Simulation summary

Within DFT (r2SCAN), NiSbTe [P2_1/c, #14] is found to have an ε″ (interband, 0.5 eV) of 57, an ε″ (interband, 0.75 eV) of 29, an ε″ (interband, 1 eV) of 23, an ε″ (interband, 1.25 eV) of 24, an ε″ (interband, 1.5 eV) of 25 and an ε″ (interband, 2 eV) of 26. Within DFT (r2SCAN), K3ScZr2S6 [C2/m] is found to have an ε″ (interband, 0.5 eV) of 0.29, an ε″ (interband, 0.75 eV) of 0.05, an ε″ (interband, 1 eV) of 0.17, an ε″ (interband, 1.25 eV) of 0.56, an ε″ (interband, 1.5 eV) of 0.50 and an ε″ (interband, 2 eV) of 0.44. Within DFT (r2SCAN), La3Zn [Immm] is found to have an ε″ (interband, 3 eV) of 8.6 and an ε″ (interband, 5 eV) of 4.1. Within DFT (r2SCAN), LaHg2Cd [Fm-3m, #225] is found to have an ε″ (interband, 3 eV) of 13 and an ε″ (interband, 5 eV) of 4.7.